(1 1 0) cubic scandium sesquioxide surface in Ia-3, terminated by Sc over 3 O and, on the other side, terminated by ScO2 over Sc2O2
functional: DFT-r2SCAN
average surface energy: 1.46 J m-2
height of occupied surface states above the valence-band maximum (VBM): 0.30 eV
bulk CBM minus lowest unoccupied surface-state energy: 0.21 eV
azimuthally averaged mean surface stress (tensile > 0): 0.7 N/m

(1 0 0) ordered W0.75Mo0.25 surface in P4/mmm, terminated by 2 W over WMo and, on the other side, terminated by WMo over 2 W
functional: DFT-r2SCAN
average surface energy: 3.40 J m-2
azimuthally averaged mean surface stress (tensile > 0): 4.0 N/m

(0001) Sc3ZrSn2C2 surface in P3m1, terminated by Sn over Zr and, on the other side, terminated by Sc over C, Sc, Sn and Sc
functional: DFT-r2SCAN
average surface energy: 1.74 J m-2
azimuthally averaged mean surface stress (tensile > 0): 1.0 N/m

(1 1 0) ZnPt2AuO6 surface in Cmmm, terminated by 2 O over ZnPt and, on the other side, terminated by O over PtAu
functional: DFT-r2SCAN
average surface energy: 1.06 J m-2
azimuthally averaged mean surface stress (tensile > 0): 7.4 N/m

(10-11) Mg3Ga2S6 surface in R3, terminated by half a plane of S over Ga and, on the other side, terminated by half a plane of S over Mg and S
functional: DFT-r2SCAN
average surface energy: 0.69 J m-2
azimuthally averaged mean surface stress (tensile > 0): -0.1 N/m

(10-12) CaAuSb surface in P63mc, terminated by half a plane of Au over Sb and 2 Ca and, on the other side, terminated by half a plane of Au over Sb
functional: DFT-r2SCAN
average surface energy: 0.62 J m-2
azimuthally averaged mean surface stress (tensile > 0): 0.5 N/m

(0 1 1) Nb6Sn5 surface in Immm, terminated by Nb over Sn and, on the other side, terminated by 2 Sn over 2 Nb
functional: DFT-r2SCAN
average surface energy: 1.57 J m-2
azimuthally averaged mean surface stress (tensile > 0): 2.3 N/m

(0 0 1) Mg2ZnS3 surface in Cc, terminated by S over Mg2Zn and, on the other side, terminated by 2 S over Mg2Zn
functional: DFT-r2SCAN
average surface energy: 1.11 J m-2
azimuthally averaged mean surface stress (tensile > 0): -0.2 N/m

(10-11) La2RhAl3 surface in P63/mmc, terminated by half a plane of La over Al and, on the other side, terminated by half a plane of La over La and 2 Al
functional: DFT-r2SCAN
average surface energy: 1.18 J m-2
azimuthally averaged mean surface stress (tensile > 0): 1.5 N/m

(1 1 0) TmRh3C surface in Pm-3m, terminated by TmRhC over 2 Rh and, on the other side, terminated by 2 Rh over TmRhC
functional: DFT-r2SCAN
average surface energy: 2.31 J m-2
azimuthally averaged mean surface stress (tensile > 0): 2.9 N/m

(1 1 -1) SrCa3IrO6 surface in C2, terminated by Ca2O over O and, on the other side, terminated by Sr over CaO2
functional: DFT-r2SCAN
average surface energy: 0.97 J m-2
azimuthally averaged mean surface stress (tensile > 0): 0.6 N/m

PrNi2Ge2 in I4/mmm, (001) surface, ending in Ge over 2 Ni and, on the other side, ending in Pr over Ge
functional: DFT-r2SCAN
average surface energy: 1.40 J m-2
azimuthally averaged mean surface stress (tensile > 0): 0.4 N/m

Ca2AuZn in Amm2, (011) surface, ending in Ca over Au and, on the other side, ending in Ca over Zn
functional: DFT-r2SCAN
average surface energy: 0.78 J m-2
azimuthally averaged mean surface stress (tensile > 0): 0.7 N/m

(0 0 1) Pd5Ge surface in C2/m, terminated by 2 Pd over Pd and, on the other side, terminated by Pd over Ge
functional: DFT-r2SCAN
average surface energy: 1.51 J m-2
azimuthally averaged mean surface stress (tensile > 0): 1.1 N/m

(1 0 1) AgCuAl2Te4 surface in I-4, terminated by Ag over Te and, on the other side, terminated by Te over Al
functional: r2SCAN+rVV10
average surface energy: 0.51 J m-2
azimuthally averaged mean surface stress (tensile > 0): 0.1 N/m

Ca2SnGe2 in P4/mbm, (110) surface, ending in Ca over 2 Sn and, on the other side, ending in Ge over Ca2Ge2
functional: DFT-r2SCAN
average surface energy: 0.69 J m-2
azimuthally averaged mean surface stress (tensile > 0): 0.9 N/m